WMo3Se8 (Pmm2) (+0.75% biaxial strain in the (010) plane) was studied in optB88-vdW, where its cell volume per atom equals 21.7 Å³ per atom.